Task: estimate the r2SCAN result for H at a vacancy trap on the Al sublattice of IrAl (space group Pm-3m, No. 221) (H next to 2 Ir) (remark: the real crystal is probably full of vacancies, unlike this ideal one; rough, from a coarse k-mesh).
Answer: relaxation volume ΔV_rel -4.9 Å³

Task: estimate the r2SCAN result for off-center Cl_Mo in Al5Mo (space group R-3c, No. 167).
Answer: ΔV_rel, 192-site supercell 16.5 Å³, separation between the defect atom and its nearest Al neighbour 2.30 Å and off-centre displacement of the Cl defect atom from its site 1.00 Å

Task: estimate the HSE06 result for interstitial C in monoclinic HfO2 (space group P21/c) (in its lowest form at each charge) (remark: not checked against measurements).
Answer: Ω_rel for q = +1 with EF at the valence-band maximum 3.5 Å³ and V_rel (q = +1, EF = CBM) 3.6 Å³

Q: What does r2SCAN give for a S interstitial in CoAl (space group Pm-3m, No. 221) (most stable site, S next to 4 Co and 2 Al) (remark: run without spin, though r2SCAN would give the crystal moments; rough, from a coarse k-mesh)?
A: The relaxation volume ΔV_rel is 24.0 Å³.